hexagonal ruthenium palladium iridium silicide Ru₂PdIrSi₂ in P6̄m2, #187, constrained to the Ru₂PdNiSi₂ lattice; DFT-LDA; DOS within ~0.2 eV of E_F 0.826 states/eV per atom
orthorhombic Ca-La-Sn compound Ca₃La₃Sn₂ in Pmmm, #47, -4.5% biaxial strain parallel to (001); SCAN; DOS within ~0.2 eV of E_F 0.873 states/eV per atom
cubic Au-In compound Au₃In in Pm3̄m, #221; PBE+SOC; DOS within ~0.2 eV of E_F 0.325 states/eV per atom; avg. Fermi velocity v_F 11.39 10⁵ m/s
rhombohedral hafnium titanium nitride HfTi₄N₅ in R3̄m, #166, +1.5% uniaxial deformation along [112̄0]; BLYP; DOS within ~0.2 eV of E_F 0.424 states/eV per atom
hexagonal hafnium vanadium nitride HfVN₂ in P6̄m2, #187; DFT (PBE); DOS within ~0.2 eV of E_F 0.440 states/eV per atom
Fe3Ge in Fm-3m; RPBE (remark: doubtful); DOS within ~0.2 eV of E_F 0.865 states/eV per atom
orthorhombic AuTe₂Cl in Cmcm, #63; PBE+D3(BJ) (remark: doubtful); DOS within ~0.2 eV of E_F 0.120 states/eV per atom
tetragonal Ti-Nb-Co compound TiNbCo₆ in P4/mmm, #123, -2% uniaxial deformation along [001]; DFT (PBE); DOS within ~0.2 eV of E_F 1.085 states/eV per atom
trigonal cadmium tin antimonide CdSnSb₂ in P3m1, #156, +2% uniaxial deformation along [0001]; PBE+rVV10L; DOS within ~0.2 eV of E_F 0.302 states/eV per atom; strain-induced change in total energy 2.140 meV atom⁻¹; uniaxial stress σ (positive in tension) 1.027 GPa
tetragonal Mn-Co compound MnCo₇ in P4/mmm, #123; DFT (PBEsol); DOS within ~0.2 eV of E_F 1.448 states/eV per atom; spin polarisation near the Fermi level -22.03 %; maximum local spin moment 1.713 Bohr magnetons
V3Rh in Pm-3n; optB86b-vdW (remark: doubtful); DOS within ~0.2 eV of E_F 0.803 states/eV per atom
Ta2WMo2 in I4mm, +0.75% biaxial strain in the (001) plane; r2SCAN meta-GGA; DOS within ~0.2 eV of E_F 0.490 states/eV per atom